Crystal & System & Method & Remark & Result \\
\hline
amorphous InGaZnO4 (cooled at 3 K/ps) & Zn atom (bonded to 4 O; 3.92 Å from the defect) at an O vacancy holding one H (charge -1; as H on metal; the missing O was bonded to 2 In and 1 Ga; nearest metals Ga at 1.7 Å, In at 1.8 Å, In at 2.2 Å, Ga at 3.3 Å and Zn at 3.5 Å) & r2SCAN & such values missed their lab check; a learned potential made the glass; it may ionize in a larger cell; metals trap two of the electrons, and in HSE06 such forms are almost never as stable as charge +1 & ⁶⁷Zn quadrupolar coupling constant C_Q -24.1 MHz; quadrupolar asymmetry parameter η$_{Q}$ 0.31 \\
amorphous indium gallium zinc oxide with an atomic ratio of In:Ga:Zn = 3:1:1 & Zn atom (bonded to 4 O; 3.67 Å from the defect) at an O vacancy holding one H (charge -1; as H on metal; the missing O was bonded to 2 In and 1 Zn; nearest metals In at 1.6 Å, In at 2.1 Å, In at 2.2 Å, Zn at 2.6 Å and Zn at 3.1 Å) & HSE06 on r2SCAN geometries & such values missed their lab check; a learned potential made the glass; it may ionize in a larger cell; metals trap two of the electrons, and in HSE06 such forms are almost never as stable as charge +1 & ⁶⁷Zn quadrupolar coupling constant C_Q 20.0 MHz \\
In-Zn-O in the amorphous phase (In:Zn at. ratio 1:3) & Zn atom (bonded to 4 O at 1.94 to 2.08 Å), undefected host, quenched structure no. 1 & HSE06 on r2SCAN geometries & such values missed their lab check; a learned potential made the glass & ⁶⁷Zn quadrupolar coupling constant C_Q 30.2 MHz \\
In-Zn-O in the amorphous phase (In:Zn at. ratio 1:5) & Zn atom (bonded to 4 O at 1.91 to 2.11 Å) (the lower in coupling of 2 such), undefected host, quenched structure no. 2 & HSE06 on r2SCAN geometries & such values missed their lab check; a learned potential made the glass & ⁶⁷Zn quadrupolar coupling constant C_Q -19.8 MHz \\
amorphous In-Zn oxide (In:Zn = 1:1) & Zn atom (bonded to 3 O; to 4 O without the defect; 1.75 Å from the defect) at an O vacancy (charge 0; the missing O was bonded to 2 In and 1 Zn; nearest metals In at 1.7 Å, Zn at 1.7 Å, In at 1.8 Å, Zn at 3.4 Å and Zn at 3.5 Å) & HSE06 on r2SCAN geometries & such values missed their lab check; a learned potential made the glass & ⁶⁷Zn quadrupolar coupling constant C_Q 31.7 MHz \\
Ga-Zn-O in the amorphous phase (Ga:Zn at. ratio 5:1) & Zn atom (bonded to 4 O; to 5 O without the defect; 2.63 Å from the defect) at an O vacancy (charge 0; the missing O was bonded to 2 Ga and 2 Zn; nearest metals Ga at 1.5 Å, Ga at 1.7 Å, Zn at 2.5 Å, Zn at 2.6 Å and Ga at 3.3 Å) & LAK on r2SCAN geometries & such values missed their lab check; a learned potential made the glass & ⁶⁷Zn quadrupolar coupling constant C_Q 19.6 MHz \\
amorphous indium gallium zinc oxide with an atomic ratio of In:Ga:Zn = 1:1:4 & Zn atom (bonded to 4 O; 3.32 Å from the defect) at an O vacancy holding two H (charge +2; as one H on metal and a hydroxyl; the missing O was bonded to 4 Zn; nearest metals Zn at 2.0 Å, Zn at 2.3 Å, Zn at 2.3 Å, Zn at 2.3 Å and Zn at 3.5 Å) & HSE06 on r2SCAN geometries & such values missed their lab check; a learned potential made the glass & ⁶⁷Zn quadrupolar coupling constant C_Q 34.3 MHz \\
In-Zn-O in the amorphous phase (In:Zn at. ratio 1:2) & Zn atom (bonded to 4 O; 3.12 Å from the defect) at interstitial H (charge +1; as a hydroxyl; nearest metals Zn at 2.5 Å, In at 2.5 Å, In at 2.7 Å, In at 2.7 Å and In at 2.8 Å) & LAK on r2SCAN geometries & such values missed their lab check; a learned potential made the glass & ⁶⁷Zn quadrupolar coupling constant C_Q 22.0 MHz \\
amorphous indium gallium zinc oxide with an atomic ratio of In:Ga:Zn = 2:1:1 & Zn atom (neighbours O at 1.92, 1.93, 2.01 and 2.02 Å; nearest metal Zn at 2.83 Å; 2.23 Å from the defect) at interstitial H (charge +1; as a hydroxyl; nearest metals Zn at 2.2 Å, Ga at 2.4 Å, Zn at 2.4 Å, In at 2.6 Å and In at 2.8 Å) & HSE06 on r2SCAN geometries & such values missed their lab check; a learned potential made the glass & ⁶⁷Zn quadrupolar coupling constant C_Q 15.8 MHz; quadrupolar asymmetry parameter η$_{Q}$ 0.59 \\
amorphous indium gallium zinc oxide with an atomic ratio of In:Ga:Zn = 1:3:2 & Zn atom (bonded to 5 O at 1.96 to 2.42 Å), undefected host, quenched structure no. 3 & LAK on r2SCAN geometries & such values missed their lab check; a learned potential made the glass & ⁶⁷Zn quadrupolar coupling constant C_Q 19.1 MHz \\
amorphous indium gallium zinc oxide with an atomic ratio of In:Ga:Zn = 5:1:6 & Zn atom (bonded to 4 O at 1.91 to 1.99 Å) (the lower in coupling of 2 such), undefected host, quenched structure no. 2 & LAK on r2SCAN geometries & such values missed their lab check; a learned potential made the glass & ⁶⁷Zn quadrupolar coupling constant C_Q -14.8 MHz \\
amorphous indium gallium zinc oxide with an atomic ratio of In:Ga:Zn = 4:2:3 & Zn atom (bonded to 4 O; 2.82 Å from the defect) at an O vacancy holding two H (charge +2; as one H on metal and a hydroxyl; the missing O was bonded to 3 In; nearest metals In at 2.1 Å, In at 2.5 Å, Zn at 2.8 Å, In at 2.9 Å and Zn at 3.4 Å) & r2SCAN & such values missed their lab check; a learned potential made the glass & ⁶⁷Zn quadrupolar coupling constant C_Q -19.4 MHz; quadrupolar asymmetry parameter η$_{Q}$ 0.74 \\
amorphous indium gallium zinc oxide with an atomic ratio of In:Ga:Zn = 1:2:1 & Zn atom (bonded to 4 O; 2.46 Å from the defect) at interstitial H (charge -1; as a hydroxyl; nearest metals Zn at 2.5 Å, Zn at 2.5 Å, Zn at 2.5 Å, Ga at 3.2 Å and Ga at 3.2 Å) & LAK on r2SCAN geometries & such values missed their lab check; a learned potential made the glass; metals trap two of the electrons, and in HSE06 such forms are almost never as stable as charge +1; includes a lasting rearrangement of the glass & ⁶⁷Zn quadrupolar coupling constant C_Q 26.1 MHz \\
Ga-Zn-O in the amorphous phase (Ga:Zn at. ratio 2:1) & Zn atom (neighbours O at 1.91, 1.92, 2.01 and 2.04 Å; nearest metal Zn at 2.73 Å; 3.79 Å from the defect) at interstitial H (charge +1; as a hydroxyl; nearest metals Ga at 2.4 Å, Ga at 2.5 Å, Zn at 2.8 Å, Zn at 2.9 Å and Zn at 3.3 Å) & r2SCAN & such values missed their lab check; a learned potential made the glass; includes a lasting rearrangement of the glass & ⁶⁷Zn quadrupolar coupling constant C_Q 32.5 MHz; quadrupolar asymmetry parameter η$_{Q}$ 0.26 \\
amorphous indium gallium zinc oxide with an atomic ratio of In:Ga:Zn = 2:1:3 & Zn atom (bonded to 4 O; 2.93 Å from the defect) at interstitial H (charge +1; as a hydroxyl; nearest metals Zn at 2.3 Å, Zn at 2.3 Å, Zn at 2.7 Å, Zn at 2.7 Å and Ga at 2.8 Å) & LAK on r2SCAN geometries & such values missed their lab check; a learned potential made the glass & ⁶⁷Zn quadrupolar coupling constant C_Q -23.3 MHz \\
amorphous indium gallium zinc oxide with an atomic ratio of In:Ga:Zn = 2:1:2 & Zn atom (bonded to 4 O; 2.88 Å from the defect) at an O vacancy (charge +2; the missing O was bonded to 2 In and 2 Zn; nearest metals Zn at 1.8 Å, In at 2.3 Å, Zn at 2.9 Å, In at 2.9 Å and Zn at 3.2 Å) & LAK on r2SCAN geometries & such values missed their lab check; a learned potential made the glass & ⁶⁷Zn quadrupolar coupling constant C_Q -14.5 MHz \\
amorphous indium gallium zinc oxide with an atomic ratio of In:Ga:Zn = 1:3:6 & Zn atom (bonded to 3 O; to 4 O without the defect; 1.87 Å from the defect) at an O vacancy (charge 0; the missing O was bonded to 1 In, 1 Ga and 2 Zn; nearest metals Ga at 1.7 Å, Zn at 1.7 Å, Zn at 1.9 Å, In at 2.8 Å and Ga at 3.5 Å) & HSE06 on r2SCAN geometries & such values missed their lab check; a learned potential made the glass & ⁶⁷Zn quadrupolar coupling constant C_Q 25.7 MHz \\
amorphous indium gallium zinc oxide with an atomic ratio of In:Ga:Zn = 1:1:2 & Zn atom (bonded to 5 O at 1.97 to 2.29 Å), undefected host, quenched structure no. 6 & r2SCAN & such values missed their lab check; a learned potential made the glass & ⁶⁷Zn quadrupolar coupling constant C_Q 30.9 MHz; quadrupolar asymmetry parameter η$_{Q}$ 0.63 \\
amorphous In-Ga-Zn oxide (In:Ga:Zn = 5:1:3) & Zn atom (bonded to 4 O at 1.91 to 2.07 Å), defect-free, quenched sample 4 & r2SCAN with semicore states & such values missed their lab check; a learned potential made the glass & ⁶⁷Zn quadrupolar coupling constant C_Q 18.4 MHz \\
Ga-Zn-O in the amorphous phase (Ga:Zn at. ratio 1:5) & Zn atom (bonded to 4 O; 3.64 Å from the defect) at interstitial H (charge -1; as H on metal; nearest metals Zn at 1.6 Å, Zn at 1.7 Å, Zn at 3.2 Å, Zn at 3.2 Å and Zn at 3.2 Å) & r2SCAN & such values missed their lab check; a learned potential made the glass; usually not the lowest form at this charge & ⁶⁷Zn quadrupolar coupling constant C_Q -20.1 MHz; quadrupolar asymmetry parameter η$_{Q}$ 0.61 \\
amorphous Ga-Zn oxide (Ga:Zn = 1:2) & Zn atom (bonded to 4 O; 3.97 Å from the defect) at interstitial H (charge -1; as a hydroxyl; nearest metals Ga at 2.3 Å, Zn at 2.3 Å, Zn at 2.4 Å, Zn at 2.6 Å and Zn at 2.7 Å) & HSE06 on r2SCAN geometries & such values missed their lab check; a learned potential made the glass; metals trap two of the electrons, and in HSE06 such forms are almost never as stable as charge +1; includes a lasting rearrangement of the glass & ⁶⁷Zn quadrupolar coupling constant C_Q 36.3 MHz \\